DFT results

With DFT-PBEsol, we obtain for Zr$_6$InSb in #200 a DOS near E$_F$ (about ±0.4 eV) of 1.237 states/eV per atom.
Calculations on α-diplatinum silicide with WC yield a DOS near E$_F$ (about ±0.4 eV) of 0.275 states/eV per atom.
With DFT (LDA), we obtain for a Cu-on-Ni substitution (Cu$_{\mathrm{Ni}}$) in Ru$_2$PtNiAl$_4$ in #123 (substituted fraction x = 1/4) a DOS near E$_F$ (about ±0.4 eV) of 0.287 states/eV per atom.
Calculations on Ni substituting for Co (next to 12 Co) in Co3Zn in P-6m2 (8.33% Ni) with DFT-r2SCAN yield a DOS near E$_F$ (about ±0.4 eV) of 0.740 states/eV per atom, a spin polarization near the Fermi level of -64.96 %, a cell spin magnetic moment of 19.61 μ_B and a max. atomic spin moment m$_s$ of 1.923 μ_B.
Calculations on neutral antisite Ru on the Nb sublattice (Ru$_{\mathrm{Nb}}$) in Y$_3$NbRu$_4$ in #123 (32 atoms per supercell) with BEEF-vdW yield a DOS near E$_F$ (about ±0.4 eV) of 0.725 states/eV per atom.
With r2SCAN+SOC, we obtain for Y$_5$Ru$_2$Ga in #69 a DOS near E$_F$ (about ±0.4 eV) of 0.720 states/eV per atom.
Calculations on VPt12Au3 in P4/mmm with r2SCAN+SOC yield a DOS near E$_F$ (about ±0.4 eV) of 0.993 states/eV per atom.
With DFT-r2SCAN, we obtain for neutral antisite Ni on the vanadium sublattice (Ni$_{\mathrm{V}}$) in VNiGa in #107 (27 atoms per supercell) a DOS near E$_F$ (about ±0.4 eV) of 0.765 states/eV per atom.
Calculations on AgCuIn$_4$ in #123 with DFT-r2SCAN yield a DOS near E$_F$ (about ±0.4 eV) of 0.336 states/eV per atom.
With BEEF-vdW, we obtain for a neutral H interstitial defect (H$_{\mathrm{i}}$) in Ba$_3$RuCu$_2$O$_9$ in #164 (30 atoms per supercell) a DOS near E$_F$ (about ±0.4 eV) of 0.452 states/eV per atom, a spin polarization near the Fermi level of 40.13 %, a cell spin magnetic moment of 3.511 μ_B and a max. atomic spin moment m$_s$ of 1.082 μ_B.
With DFT-r2SCAN, we obtain for CoVS$_3$ in #11 a DOS near E$_F$ (about ±0.4 eV) of 0.451 states/eV per atom.
With DFT-r2SCAN, we obtain for Zn substituting for In in Pd5In2Ge in Pbam (1 in 8) a DOS near E$_F$ (about ±0.4 eV) of 0.353 states/eV per atom.
Calculations on a neutral vacant In site (Va$_{\mathrm{In}}$) in LiPtIn$_2$ in #225 (32 atoms per supercell) with DFT-r2SCAN yield a DOS near E$_F$ (about ±0.4 eV) of 0.274 states/eV per atom.
With BEEF-vdW, we obtain for NbRu$_2$NiAl$_2$ in #38 a DOS near E$_F$ (about ±0.4 eV) of 0.581 states/eV per atom.
Calculations on Ba$_2$LaHfO$_6$ in #12 with DFT-r2SCAN yield a DOS near E$_F$ (about ±0.4 eV) of 0.892 states/eV per atom.
With DFT-PBEsol, we obtain for SrRh6Ge3Si in P-6m2 a DOS near E$_F$ (about ±0.4 eV) of 0.407 states/eV per atom.